Computed values

| crystal | case | functional | remark | log10 of the ratio of the uptake rate on Ru(0001) to that on SiOCH at 250 °C | log10 of the ratio of the uptake rate on Ru(0001) to that on SiOCH at 350 °C |
|---|---|---|---|---|---|
| bare Ru(0001) versus methylated amorphous SiO2 (a model of SiOCH), with 2.8 Si-CH3 and 1.4 OH per nm² | initial uptake of (ethylcyclopentadienyl)(pyrrolyl)ruthenium after the inhibitor bis(dimethylamino)dimethylsilane (100 Pa; a layer with a one-molecule gap in each cell wherever it stays, which leaves SiOCH with none), precursor at 10 Pa | transition-state theory on rev-vdW-DF2//r²SCAN+rVV10 (no better than guessing on published processes) | this method missed its lab check on sticking probabilities; first steps on ideal surfaces, not a film's selectivity; one patch of a glass that a learned potential made; the slab may have a lower form; this approach missed its lab check on selectivity; uptake on Ru(0001) is rough | 5.4 | 3.9 |